Calculated properties

When a free-standing (001) film of 2 cation layers cut from non-polar orthorhombic (Pbcn) HfO2 (indexed on a 4.9 × 5.7 × 5.2 Å cell, bare) is calculated with HSE06 on r2SCAN+rVV10 geometries (remark: not checked against measurements), the bulk energy difference ΔE, parent phase minus monoclinic (P21/c) phase is 65.5 meV per cation.
When a free-standing (110) film of 2 cation layers cut from tetragonal (P42/nmc) Hf0.5Zr0.5O2 (indexed on a 3.6 × 3.6 × 5.2 Å cell, Hf and Zr in alternate planes, with 2 × (O replaced by 2 F) on each face per 26 Å² cell) is calculated with HSE06 on r2SCAN+rVV10 geometries (remark: not checked against measurements), the bulk energy difference ΔE, parent phase minus monoclinic (P21/c) phase is 124.8 meV per cation.
We ran r2SCAN on r2SCAN+rVV10 geometries on a Pca2_1 ZrO<sub>2</sub> (111) slab in vacuum (5 cation layers) (polar axis along c, 1 NH<sub>3</sub> adsorbed on each surface per 46 Å² cell) (remark: not checked against measurements) and found that its bulk energy difference ΔE, parent phase minus monoclinic (P21/c) phase is 50.0 meV per cation.